Computed values

1. ZnAg₂AsS₄ [I4̄, no. 82], Se on the As site, 1 in 4: r²SCAN-L (remark: doubtful: the cells may differ in a second way, such as a distortion that only some of them made, so their differences needn't come from the stated change) density of states N(E) averaged over approximately EF ± 0.4 eV 0.190 states/eV per atom
2. Ca₂AsH(100) surface [P4/nmm, no. 129], 8.7 Å film: PBEsol+D4+SOC surface energy per unit area 0.75 J m⁻²